Crystal & Space group & System & Method & Remark & Result \\
\hline
cleavage of CC(O)CC(CF$_{2}$)O* into CCCC(CF$_{2}$)O* and O* on Al/Cu-terminated η2-CuAl(001) (setting with b shortest and a longest) & - & - & r²SCAN+rVV10//rev-vdW-DF2 & the same calculation in rev-vdW-DF2 missed its lab check; the surface itself rearranges & activation barrier from the adsorbed reactant 1.25 eV \\
In-Ga-O in the amorphous phase (In:Ga at. ratio 1:2) & - & O atom (bonded to 3 Ga at 1.84 to 1.90 Å), pristine structure from quench run 4 & LAK on r²SCAN geometries & such values missed their lab check; a learned potential made the glass & quadrupole coupling C_Q of ¹⁷O 4.84 MHz \\
atomic H adsorbed on Al-terminated RuAl(100) precovered with 2.5 acac per nm² & - & 1.61 nm² cell, acac: acetylacetonate & rev-vdW-DF2 & this method missed its lab check on clean surfaces & formation energy (against H2(g)) -0.28 eV \\
cleavage of the Se(CF$_{3}$)–CF$_{3}$ bond in gas-phase Se(CF$_{3}$)$_{2}$ & - & - & CCSD(T)//ωB97X-D3(BJ) & not checked against measurements & bond dissociation energy at 0 K 2.70 eV \\
gas-phase ligand exchange Cu(hfac)(cod) + BH3 → CuH(cod) + BH2OC(CF3)(CHC(CF3)(O)) & - & cod: 1,5-cyclooctadiene, hfac: hexafluoroacetylacetonate & ωB97X-D3(BJ) & - & Cu-H distance (new bond in the first product) 1.54 Å; Cu-H Mayer bond order (new bond in the first product) 1.00; Hirshfeld charge on the Cu in the first product 0.15 e; B-O distance (new bond in the second product) 1.55 Å; B-O Mayer bond order (new bond in the second product) 1.52; Hirshfeld charge on the B in the second product 0.09 e \\
bare Mo(110) & - & surface Mo atom (bonded to 10 Mo, and to C and Al of the adsorbate; 0.2 Å above the adsorbate-free surface's top heavy atom) beside the adsorbed product of the step AlHMe2 → AlMe2* + H*, coverage 0.89 per nm² & RPBE ΔSCF on r²SCAN+rVV10 geometries & its lab check passed, but had no case like this; the product may have lower forms & core-level Mo 3d5/2 binding energy (from the Fermi level, calibrated to one measured line) 227.88 eV; core-level Mo 3d5/2 binding-energy shift (relative to the substrate's own line) -0.01 eV \\
NiAl & Pm-3m & Sc on Al's site & r²SCAN & - & Bader charge of Sc 1.48 e; magnetic moment of Sc 0 μB; relaxation volume 7.5 Å³; shortest Sc-Ni distance 2.55 Å; shortest Sc-Al distance 2.90 Å \\
α-cristobalite SiO2(101) with 4.9 single silanols per nm² & - & N atom (in H5N2Si; bonded to 2 H and N; accepting an H bond from O, donating an H bond to O) of the adsorbed product of the step O-SiH3* + N2H4 → O-SiH2(NHNH2)* + H2 (earlier: SiH3(NiPr2) binds at O-H and loses NiPr2 as HNiPr2), coverage 0.61 per nm² & PBEsol ΔSCF on r²SCAN+rVV10 geometries & its lab check passed, but had no case like this; the product may have lower forms & core-level N 1s binding energy (from the vacuum level of the adsorbate-free surface, calibrated to one measured line) 406.29 eV \\
amorphous In-Ga-Zn oxide (In:Ga:Zn = 2:3:1) & - & O atom (bonded to 1 In and 2 Ga; 2.99 Å from the defect) at an O vacancy (charge 0; the missing O was bonded to 1 In and 2 Ga; nearest metals Ga at 1.5 Å, In at 1.9 Å, Ga at 2.4 Å, Ga at 3.3 Å and Ga at 3.7 Å) & HSE06 on r²SCAN geometries & such values missed their lab check; a learned potential made the glass & quadrupole coupling C_Q of ¹⁷O 2.87 MHz \\
Co(iPr-dad)2 adsorbed on Si-terminated CoSi2(111) precovered with 6.1 H per nm² & - & 1.49 nm² cell, iPr-dad: 1,4-diisopropyl-1,4-diazabutadiene & rev-vdW-DF2 & - & net Bader charge on the adsorbate 0.11 e; work function change on adsorption -0.93 eV; highest harmonic wavenumber of the adsorbate 3087 cm-1 \\
gaseous WCl4(OiPr)2 & - & name: tetrachlorodiisopropoxotungsten & G0W0@ωB97X-D3(BJ)//ωB97X-D3(BJ) & not checked against measurements & binding energy of occupied level 25 (counted from the highest, with levels of like energy grouped) 16.9 eV; binding energy of occupied level 26 (counted from the highest, with levels of like energy grouped) 17.8 eV; binding energy of occupied level 27 (counted from the highest, with levels of like energy grouped) 19.7 eV; binding energy of occupied level 28 (counted from the highest, with levels of like energy grouped) 20.4 eV; binding energy of occupied level 29 (counted from the highest, with levels of like energy grouped) 22.9 eV; binding energy of occupied level 30 (counted from the highest, with levels of like energy grouped) 24.1 eV \\
amorphous InGaZnO$_{4}$ with 6.9 OH groups/nm² & - & Si atom (in C8H23N2Si; bonded to 2 H and 2 N, and to O of the surface) of reacted SiH2(NEt2)2 (turned into C8H23N2Si (with H from the slab, on Ga and O)), coverage 0.43 × 10¹⁴ cm⁻² & r²SCAN ΔSCF on r²SCAN+rVV10 geometries & not checked against measurements; one small patch, and a learned potential made the glass; the surface is metastable, as it has a lower form; other products may be lower & core-level Si 2p3/2 binding-energy shift (relative to Si bonded to 2 H and 2 N in gaseous SiH2(NEt2)2) -0.01 eV; initial-state part of the Si 2p3/2 shift (relative to Si bonded to 2 H and 2 N in gaseous SiH2(NEt2)2) 1.01 eV; final-state (screening) part of the Si 2p3/2 shift (relative to Si bonded to 2 H and 2 N in gaseous SiH2(NEt2)2) -1.02 eV \\
tetragonal MoSi$_{2}$ & I4/mmm, no. 139 & Cd diffusion by exchange with a vacancy, replacing silicon, with a silicon-site vacancy as its partner & optB86b-vdW on r²SCAN geometries & the same calculation in r2SCAN missed its lab check; may not be converged with the cell's size & activation energy of diffusion at a fixed vacancy concentration 0.79 eV \\
β-Si$_{3}$N$_{4}$ & P6$_{3}$/m, no. 176 & $\mathrm{Cd_{Si}}$, q = -2, defect density 1×10²⁰ cm⁻³, without phonon-carrier scattering, orientational average & PBEsol (partly with r²SCAN force constants) + T-matrix and Boltzmann transport & the same calculation in r2SCAN missed its lab check on dopants that give free carriers; the defect's scattering is probably a little low; this method makes the pure crystal's conductivity far too high & lattice thermal conductivity at 200 K 55.9 W/(m K); lattice thermal conductivity at 400 K 38.8 W/(m K); lattice thermal conductivity at 600 K 30.1 W/(m K) \\
gas-phase dissociation BCl2(NEt2) → BCl(NEt2) + Cl & - & - & CCSD(T)//ωB97X-D3(BJ) & not checked against measurements & bond dissociation energy at 0 K 5.16 eV \\
(0001) face of bare cobalt & - & ordered monolayer of the carboxylic acid C7H5F9O2 (R-COOH → RCOO* + ½ H2, R = 1H,1H,2H,2H-perfluorohexyl), 3.17 molecules per square nanometre, with 1 in the computational cell & optB88-vdW on rev-vdW-DF2 geometries & this kind of calculation missed its lab check; such changes were mostly too negative; noisy by about 0.05 eV & change in work function on coating -0.18 eV \\